Simulation summary

| Crystal | Symmetry | Case | Method | Result |
|---|---|---|---|---|
| Hf3C2O | P-3m1, No. 164 | - | r²SCAN+D3(BJ)-ATM | formation energy -1.71 eV per atom |
| tin lead silicide Sn2PbSi | P3m1, No. 156 | under 4.5 GPa | PET-MAD-S 1.6 (machine-learned potential) | lowest optical phonon at the zone centre (negative if imaginary) 14.23 cm⁻¹ |
| titanium fluoride TiF2 | R3m, No. 160 | - | PET-OMat-S+D3(BJ) (machine-learned potential) | lowest optical phonon at the zone centre (negative if imaginary) 304.9 cm⁻¹ |
| barium nickel oxide BaNi3O4 | Cmmm, No. 65 | - | optB86b-vdW | calculated band gap 0.00 eV |
| strontium iridium fluoride SrIrF6 | R-3, No. 148 | - | HSE06 | volume 19.2 Å³ per atom |
| Ca-In-Sn compound Ca3In2Sn | Cmmm, No. 65 | - | r²SCAN+rVV10 | formation energy -0.63 eV per atom |
| RbHS | Cmcm, No. 63 | under biaxial strain of +1% in the (001) plane | PBEsol | lowest optical phonon at the zone centre (negative if imaginary) 46.64 cm⁻¹; mean electronic relative permittivity 2.963; long-wavelength refractive index (mean over directions) 1.721 |
| Sc-Hf-In compound Sc2HfIn3 | P4/mmm, No. 123 | - | r2SCAN | volume 21.9 Å³ per atom |
| Mg-Cu-Tl compound MgCu4Tl | F-43m, No. 216 | - | WC | density of states within about 0.2 eV of the Fermi level 0.434 states/eV per atom; elastic constant C12 90.98 GPa |
| rubidium silver telluride RbAg3Te2 | P-3m1, No. 164 | - | r²SCAN+rVV10 | formation energy -0.35 eV per atom |
| strontium bismuth oxide SrBi2O4 | C2/m, No. 12 | lattice fixed to that of CaBi2O4 | PBEsol | lowest optical phonon at the zone centre (negative if imaginary) 66.12 cm⁻¹; mean electronic relative permittivity 5.183; long-wavelength refractive index (mean over directions) 2.277 |
| Bi2STeBr2 | P3m1, No. 156 | - | optPBE-vdW | formation energy -0.68 eV per atom |